Si(100)-(2×1):H with one H per dimer atom versus amorphous SiO2 with 4.1 OH nm⁻², initial uptake of SnCl4 with no inhibitor, p_precursor = 10 Pa / transition-state theory on rev-vdW-DF2//r²SCAN+rVV10 (no better than guessing on published processes) (remark: this method missed its lab check on sticking probabilities; first steps on ideal surfaces, not a film's selectivity; one patch of a glass that a learned potential made; the limits are for a further step that takes 1 s or no time; the slab has a lower form; this approach missed its lab check on selectivity; uptake on H-terminated Si is rough; uptake on SiO2 may be too low) / lower-bound log10 uptake selectivity (rate on H-terminated Si over rate on SiO2) at 250 °C: -5.2